Calculations on the gas-phase dissociative electron attachment e⁻ + Si(OMe)2(OEt) → Si(OMe)2 + OEt⁻ with CCSD(T)//ωB97X-D3(BJ) (remark: not checked against measurements) yield a 0 K thermochemical threshold energy of 1.18 eV.
Calculations on a Br atom (in Br2Sb; bonded to Sb; one of 2 alike) of the adsorbed product of the step O-H* + SbBr3 → O-SbBr2* + HBr on α-cristobalite SiO2(101) with 4.9 single silanols per nm² (coverage 0.61 per nm²) with r2SCAN ΔSCF on r2SCAN+rVV10 geometries (remark: its lab check passed, but had no case like this; the product may have lower forms; less sure, as electrons probably drifted into a level that the hole pulls down) yield a Br 3d5/2 core-level binding energy (CLBE, from the surface's pre-adsorption vacuum level, aligned to one measured peak) of 74.89 eV.
With HSE06 hybrid DFT, we obtain for N at the O site near the SiO2-on-Al0.25Ga0.75N polar-face interfaces (2.2 Å on the a-SiO2 side of interface 1, Al0.25Ga0.75N(0001) metal face, site bonded to 2 Si atoms) (remark: one site in one model; this method missed its lab check) an isotropic part of the 14N hyperfine tensor at the atom with the largest spin, charge state +2 of 28.9 MHz.
Calculations on gaseous IrI(CO) (name: carbonyliodoiridium) with G0W0@ωB97X-D3(BJ)//ωB97X-D3(BJ) (remark: not checked against measurements; a ground state's spin is unsure) yield a negative of the energy of occupied level 13 relative to vacuum, counted from the highest, degenerate levels grouped of 20.5 eV and a negative of the energy of occupied level 14 relative to vacuum, counted from the highest, degenerate levels grouped of 35.5 eV.
With r2SCAN ΔSCF on r2SCAN+rVV10 geometries, we obtain for a surface Hf atom (bonded to 6 O; 0.9 Å below the adsorbate-free surface's top heavy atom) beside reacted AlMe2(OiPr) (split into C4H10AlO (on Hf and O) and CH3 (on Hf)) on bare monoclinic HfO2(001) (coverage 0.95 per nm²) (remark: its lab check passed, but had no case like this; the surface is metastable, as it has a lower form; other products may be lower; less sure for a transition metal in a compound) a hafnium 4f7/2 core-electron binding energy shift (ΔCEBE) from the same level in the substrate of 0.09 eV, an initial-state contribution to the Hf 4f7/2 core-level shift relative to the substrate peak of -0.04 eV and a Hf 4f7/2 core-level shift from the substrate line (final-state part only) of 0.13 eV.
Calculations on a restructured bare (001) surface of monoclinic ZrO2 following exchange of 0.9 oxygen atoms per nm² for 2 F apiece (cell area 1.07 nm²) with r2SCAN+rVV10 (remark: a rebuilt layer, which a real surface needn't reach) yield a ΔE_vac vs. the unmodified surface (referenced to the potential deep in the slab) of -0.08 eV.
Calculations on a chlorine atom occupying a carbon lattice site complexed with a vanadium atom occupying a silicon lattice site in 4H-silicon carbide (space group P63mc) (4H polytype, charge +1, spin 3/2, on the quasi-cubic site of C and the quasi-cubic site of Si, about Cs symmetry, nucleus: V with 4 C at 1.98 to 2.43 Å and 1 Cl at 2.35 Å, part of the defect and with the most spin) with HSE06 hybrid DFT yield a net unpaired spin inside the atomic Voronoi polyhedron of 1.817 electrons, an atomic s spin population ρ_s (PAW sphere) of 0.014 electrons, a spin-up minus spin-down p occupation in the atom's PAW sphere of 0.005 electrons and a N_d↑ − N_d↓ in the atom's PAW sphere of 1.745 electrons.
Calculations on an In atom (bonded to 6 O; to 5 O without the defect; 3.51 Å from the defect) at interstitial H (charge -1; as H on metal; nearest metals Ga at 1.7 Å, In at 2.1 Å, Ga at 2.5 Å, Ga at 3.1 Å and Ga at 3.4 Å) in amorphous oxide of In and Ga in the atomic ratio 1:2 with LAK on r2SCAN geometries (remark: such values missed their lab check, which had only other elements; a learned potential made the glass; usually not the lowest form at this charge) yield a nuclear quadrupole interaction constant C_Q(¹¹⁵In) of -147 MHz.
Calculations on the interstitial-substitutional C-F pair, with F replacing Mo and displaced from the ideal lattice site, in molybdenum (space group Im-3m) (108-site supercell, C–F distance 2.32 Å, no shared host neighbors, C coordinated by 5 Mo and F by 3 Mo) with r2SCAN meta-GGA yield a change in relaxation volume upon pair formation of -2.7 Å³, a maximum displacement d_max of the host atoms of 0.32 Å, a partial charge on carbon from Bader analysis of -1.27 e, a d_min(C-Mo) of 2.05 Å, a partial charge on fluorine from Bader analysis of -0.77 e and a d_min(F-Mo) of 2.07 Å.
Calculations on the (Al_In–Mg_In) defect complex in bixbyite indium sesquioxide (space group Ia-3) (charge 0, spin 1/2, on the In site with 6 O at a mean 2.18 Å and the In site with 6 O at a mean 2.19 Å, about C1 symmetry, nucleus: In with 6 O at 2.10 to 2.26 Å, 3.93 Å from the atom with the most spin) with r2SCAN on HSE06 geometries (remark: a lower, rearranged state exists; the isotropic part lacks core polarization) yield an indium-115 isotropic HFC constant of -39.9 MHz and a b(¹¹⁵In) (A∥ = a + 2b) of 0.26 MHz.
With ωB97M-V/C-PCM//B3LYP-D4, we obtain for the aqueous oxidation of the Ge-Si bond of GeH(SiH3)2-SiH3 (a cluster model of SiGe) by H2O2 with HCl (3 further explicit waters, etchant at 1 mol/L, its parts already together, one-step oxidation) (remark: this method missed its lab check) a ΔG(separated reactants → reactant complex) at 25 °C of 43.1 kJ/mol, a Gibbs energy barrier ΔG‡ from separated reactants, new Ge-O and Si-O bonds, cleaved Ge-Si and O-O bonds and 2 H transfers, 25 °C of 151.5 kJ/mol and a relative free energy of the product complex (PC) at 25 °C, with the sum of the isolated reactants set to zero of -423.4 kJ/mol.
Calculations on an ordered monolayer of the alcohol C8H18O (R-OH → RO* + ½ H2, R = octyl) on bare Ag(111) surface (packing density 3.97 molecules/nm², 2 per supercell) with r2SCAN+rVV10 on rev-vdW-DF2 geometries (remark: this kind of calculation missed its lab check; such changes were mostly too negative) yield a Φ_coated − Φ_uncoated of -0.72 eV.
Calculations on the reaction Zr* + 4 F* + 2 CH3OH(g) → ZrF2(OCH3)2(g) + 2 HF(g) at the added Zr atom (originally bonded to 6 F) on β-ZrF4(100) with one added ZrF4 unit (cell area 1.54 nm²) with rev-vdW-DF2//r2SCAN+rVV10 (remark: r2SCAN+rVV10 missed its lab check on which materials etch) yield a net reaction energy per atom removed of 2.11 eV.
With rev-vdW-DF2, we obtain for the band of the Mo-Cl stretch of Cl bonded to Co and Mo (mixed with the symmetric Co-O stretch of O bonded to two Co and Mo; 2 modes per cell) at the reacting site after the step MoO2Cl2 → MoOCl2* + O* on clean Co(0001) surface (simulation cell of 0.8 nm²) (remark: the product may have lower forms) a ⟨d⟩ of the stretching bonds of 2.348 Å.
With DFT-LDA, we obtain for polar orthorhombic (Pca21) HfO2 with Y on 3.12% of the cation sites and P on 3.12% of the cation sites (stress-free, one quasi-random Hf30YPO64 cell, uniform polarization reversal through the tetragonal structure) (remark: not checked against measurements; probably an upper bound) an energy barrier to polarisation reversal, ΔE_b of 29.0 meV per formula unit.
Calculations on the (B_Si–Si_Hf) defect complex in hafnium orthosilicate (space group I41/amd) (charge -2, spin 1/2, about Cs symmetry, nucleus: O with 1 Si at 1.63 Å and 2 Hf at 2.08 to 2.34 Å, 4.71 Å from the atom with the most spin) with HSE06 hybrid DFT yield a spin-up minus spin-down p occupation in the atom's PAW sphere of 0.004 electrons.
Calculations on an ordered monolayer of the thiol C8H18S (R-SH → RS* + ½ H2, R = octyl) on bare Al(111) surface (packing density 4.15 molecules/nm², 2 per supercell) with BEEF-vdW on rev-vdW-DF2 geometries (remark: this kind of calculation missed its lab check; such changes were mostly too negative; a thicker slab binds a little more weakly) yield a Φ_coated − Φ_uncoated of -0.82 eV.
Calculations on TiCpCl3 adsorbed on Si/Ti-terminated Ti5Si3(0001) with detailed balance with unit sticking on r2SCAN+rVV10//rev-vdW-DF2 (remark: the same calculation in rev-vdW-DF2 missed its lab check on binding energies; run without spin, with rev-vdW-DF2's change with spin added; the program warned about an electronic state) yield a desorption rate constant at 200 °C, log10(k/s⁻¹) of -9.5, a desorption rate constant at 300 °C, log10(k/s⁻¹) of -4.7 and a desorption rate constant at 400 °C, log10(k/s⁻¹) of -1.4.
With ωB97M-V/SMD//B3LYP-D4, we obtain for water-induced Si–O bond scission in aqueous Si(OH)2F-OSiH3 (a molecular model of SiO2) (associative mechanism, in pure water, 2 extra water molecules treated explicitly) (remark: this method missed its lab check; the change with temperature is unreliable) a Gibbs free energy of activation ΔG‡ at 80 °C for the greatest climb from the reactants or any previously reached minimum of 73.1 kJ/mol, a log10 of the pseudo-first-order Eyring rate constant per bond in s⁻¹ at 80 °C in pure water of 2.0, a Gibbs free energy of activation ΔG‡ at 160 °C for the greatest climb from the reactants or any previously reached minimum of 89.0 kJ/mol and a log10 of the pseudo-first-order Eyring rate constant per bond in s⁻¹ at 160 °C in pure water of 2.2.
Calculations on gaseous VPhCl3⁻ (anion of: trichloro(phenyl)vanadium) with ωB97M-V//ωB97X-D3(BJ) yield a multiplicity of the electronic ground state of 3.
With PBEsol on HSE06 geometries, we obtain for a vanadium substitutional in diamond (carbon) (charge 0, spin 1/2, about D2d symmetry, nucleus: C with 4 C at 1.53 to 1.55 Å, 3.92 Å from the atom with the most spin, mean of 4 alike) (remark: not a gapped ground state in this method) an A_iso(¹³C) of -0.49 MHz, a ¹³C anisotropic hyperfine parameter b (A∥ = a + 2b) of 0.21 MHz and a net unpaired spin inside the atomic Voronoi polyhedron of -0.001 electrons.
With HSE06 hybrid DFT, we obtain for C_O + H near the interface of amorphous SiO2 on amorphous InGaZnO4 (a-InGaZnO4 side of interface 1, d = 1.7 Å) (remark: one site in one model; includes a wider rearrangement of the stack; an unsure charge correction; its depth differs with its charge; the passivant doesn't stay bonded at the defect; a nearby site is lower; a lower state of another sort isn't counted; not checked against measurements) an E_bind of H (isolated-atom reference, positive = stable against loss of the atom), E_F at the amorphous InGaZnO4 VBM of 5.44 eV, a binding energy E_b referenced to an isolated H atom, positive for a bound state, for the Fermi level at the middle of the amorphous InGaZnO4 band gap of 4.13 eV and an E_b(H) at E_F = E_C of a-InGaZnO4 (vs. free H atom, E_b > 0 means bound) of 2.82 eV.
Calculations on the reaction Si-H* + Fe(iPr-amd)2 → Si-Fe(iPr-amd)* + HiPr-amd (ligand exchange on a hydrogen-ended surface; iPr-amd = N,N'-diisopropylacetamidinato) on dimerized Si(100)-(2×1), θ(H) = 1 ML, one H on every dimer atom (surface supercell of 1.18 nm²) with r2SCAN+rVV10 (remark: not checked against measurements; crowded by its periodic images) yield an E_a (relative to the adsorbed state) of 0.60 eV, a transition-state energy relative to the separated reactants of -0.29 eV and a reverse activation barrier measured from the adsorbed final state of 0.78 eV.
With LAK on r2SCAN geometries, we obtain for an O atom (bonded to 3 Ga; 3.63 Å from the defect) at an O vacancy (charge +2; the missing O was bonded to 3 Ga; nearest metals Ga at 2.1 Å, Ga at 2.1 Å, Ga at 2.2 Å, Ga at 3.1 Å and Ga at 3.1 Å) in amorphous Ga2O3 (remark: such values missed their lab check; a learned potential made the glass) a C_Q(¹⁷O) of 4.73 MHz.